* 4H-SiC (P6_3mc, hexagonal), tungsten at an interstitial site (W_i), 4H polytype, charge +1, spin 1/2, about C3v symmetry, nucleus: Si with 4 C at 1.77 to 2.05 Å and 1 W at 2.21 Å, 2.21 Å from the atom with the most spin, mean of 3 alike: HSE06 (remark: the isotropic part lacks core polarization) eigenvalue of A(²⁹Si) closest to zero 9.86 MHz, ²⁹Si principal hyperfine coupling constant (intermediate in magnitude) 14.1 MHz, largest-magnitude principal value of the ²⁹Si hyperfine tensor 15.1 MHz
* beta-Si3N4, yttrium-on-silicon substitution (YSi), charge +1, spin 1, about Cs symmetry, nucleus: Si with 4 N at 1.69 to 1.78 Å, 1.78 Å from the atom with the most spin: HSE06 (remark: the isotropic part lacks core polarization) eigenvalue of A(²⁹Si) closest to zero 15.5 MHz, ²⁹Si principal hyperfine coupling constant (intermediate in magnitude) 18.6 MHz, largest-magnitude principal value of the ²⁹Si hyperfine tensor 18.9 MHz
* Si, pair made of a substitutional zinc dopant and a substitutional gallium dopant (ZnSi–GaSi), charge 0, spin 1/2, about Cs symmetry, nucleus: Si with 4 Si at 2.35 to 2.36 Å, 3.8 Å from the atom with the most spin, mean of 2 alike: HSE06 (remark: probably depends on the cell's size; the isotropic part lacks core polarization) eigenvalue of A(²⁹Si) closest to zero -2.26 MHz, ²⁹Si principal hyperfine coupling constant (intermediate in magnitude) -2.67 MHz, largest-magnitude principal value of the ²⁹Si hyperfine tensor -14.4 MHz
* low quartz (SiO2), pair made of a tin-on-silicon substitution and a carbon-on-oxygen substitution (SnSi–CO), charge +1, spin 1/2, about C1 symmetry, nucleus: Si with 4 O at 1.59 to 1.70 Å, 2.93 Å from the atom with the most spin: HSE06 (remark: this charge is never the stable one; the isotropic part lacks core polarization) eigenvalue of A(²⁹Si) closest to zero -21.1 MHz, ²⁹Si principal hyperfine coupling constant (intermediate in magnitude) -21.2 MHz, largest-magnitude principal value of the ²⁹Si hyperfine tensor -27.2 MHz